First-principles data

Q: What does hybrid DFT (HSE06) give for a sheet of Sb4Se3Te3 [C2/m] (2 layers)?
A: The computed smallest direct gap is 0.575 eV.

Q: What does PBEsol+D3(BJ) give for a sheet of Ca1 Cl6 Mg2 [C2/m] (2L)?
A: The electron affinity is 3.02 eV.

Task: estimate the PBE+D3(BJ) result for S2 Se2 Ta1 Ti1 [C2/m].
Answer: mean spacing of the layers 5.881 Å

Task: estimate the RPBE result for a Ta-for-Sn substitution (site 2 of 3) in ordered Sn0.5Si0.5C [P3m1] (site fraction 1/9) (remark: doubtful).
Answer: net spin moment of the cell 0.250 μB and largest spin moment on one atom 0.121 μB